First-principles data

| formula | symmetry | case | method | remark | result | observed |
|---|---|---|---|---|---|---|
| NaH$_2$N | P2$_1$/m | - | PBEsol | - | mass per unit volume 1.722 g/cc; mean nearest-neighbor separation 1.381 angstrom; length of lattice vector a 3.954 angstrom; b-axis length 3.326 angstrom; lattice parameter c 5.720 angstrom; ∠(a, c) of the conventional cell 90.23 degrees | NaH2N (orthorhombic, Fddd): density 1.39 g/cm³ |
| H$_3$SBr | R3m | ε = +3% along [1$\bar{1}$00], all other strain components zero | optB88-vdW | - | energy difference ΔE with respect to the unstrained lattice 1.740 meV/atom; uniaxial normal stress (compression negative) 1.149 GPa | - |
| SrCo$_2$In$_2$ | I4/mmm | same cell size and shape as SrIr$_2$In$_2$ | PET-OMat-S (machine-learned potential) | - | lowest zone-center optical phonon frequency (negative if imaginary) 76.26 cm⁻¹ | - |
| ZnNi$_2$Si$_2$ | I4/mmm | - | SCAN | - | D(E) averaged from about 0.2 eV below to about 0.2 eV above E$_F$ 0.462 states/eV per atom | - |
| AsVO4 | I41/amd | - | HSE06 | doubtful: it includes the strain energy of another functional's geometry | enthalpy of formation -1.6 eV per atom | - |
| Sn$_3$InO | Pm$\bar{3}$m | +2% (001) biaxial strain | SevenNet-l3i5 (machine-learned potential) | without LO-TO splitting | top zone-centre optical mode 101 cm⁻¹ | - |
| BaIn$_2$Se$_2$Te$_2$ | Cccm | - | PBEsol | - | enthalpy of formation -0.9 eV per atom | - |
| Mn$_3$Pb | P4mm | same cell size and shape as Mn$_3$Sn | PBEsol+DMFT | - | maximum dynamically screened moment of a d shell in the paramagnetic state 2.602 μ_B; largest instantaneous d-shell magnetic moment 3.034 μ_B | - |
| RbGaGeBrCl$_5$ | P1 | - | LDA | - | enthalpy of formation -1.4 eV per atom | - |
| CdB2O4 | Cccm | -1.6% uniaxial strain along [100] | HSE06+BSE | - | refractive index at λ = 589 nm from the Bethe–Salpeter equation 1.878 | - |
| Nb$_2$CrMn | Fm$\bar{3}$m | -1% strain applied along the [001] axis | SCAN+rVV10 | - | D(E) averaged from about 0.2 eV below to about 0.2 eV above E$_F$ 0.815 states/eV per atom; mean magnitude of the group velocity on the Fermi surface 4.168 10⁵ m/s; energy difference ΔE with respect to the unstrained lattice 1.686 meV/atom; uniaxial normal stress (compression negative) -3.938 GPa | - |
| wurtzite GaN | P63mc | +2% biaxial strain in the (11-20) plane | r2SCAN | - | theoretical smallest direct gap 1.992 eV | unstrained GaN (P63mc): band gap 3.3 eV (0 K, direct) |
| HgB2C8N8 | P-3m1 | - | PBEsol0 | - | theoretical E$_{gap}$ 7.2 eV | - |
| Ge2SSeTe2 | P3m1 | - | rVV10 | - | mean atomic volume 26 A^3/atom | - |
| Ga$_2$AlAs$_3$ | Pmm2 | - | PBE0 | - | theoretical smallest direct gap 2.340 eV | - |
| LaMoN$_3$ | Ama2 | same cell size and shape as YMoN$_3$ | PET-OMat-S (machine-learned potential) | - | lowest zone-center optical phonon frequency (negative if imaginary) 45.21 cm⁻¹ | - |
| GaSb$_6$P$_2$As$_5$ | R3m | - | PBEsol | - | lowest zone-center optical phonon frequency (negative if imaginary) 29.65 cm⁻¹ | - |
| InGa$_6$AlN$_8$ | P$\bar{4}$2m | - | HSE06 | - | theoretical E$_{gap}$ 2.8 eV | - |
| CsCa$_2$TaO$_5$ | Immm | - | CAM-B3LYP | - | lowest zone-center optical phonon frequency (negative if imaginary) 88.63 cm⁻¹ | - |
| Si$_3$C | P$\bar{3}$m1 | +1% strain applied along the [11$\bar{2}$0] axis | HSE12s | - | mean atomic volume 15 A^3/atom | - |
| Li4NCl | R-3m | +0.5% biaxial strain in the (0001) plane | PBEsol | - | mean atomic volume 12 A^3/atom | - |
| HfAu$_4$Zn$_3$ | P4/mmm | - | r²SCAN+SOC | - | D(E) averaged from about 0.2 eV below to about 0.2 eV above E$_F$ 0.402 states/eV per atom | - |
| Al$_4$PAsSb$_2$ | I$\bar{4}$ | - | LDA | - | directionally averaged hole effective mass (harmonic mean) 0.274 m₀ | - |
| Sc$_2$InTe | R3m | same cell size and shape as Sc$_2$InSe | mBEEF | - | D(E) averaged from about 0.2 eV below to about 0.2 eV above E$_F$ 0.677 states/eV per atom | - |